Computed values

crystal & theory & energy from the start [eV] \\
\hline
Si: the Si(001) surface with 4 O added, structure ec4474 & PBEsol & -0.44 \\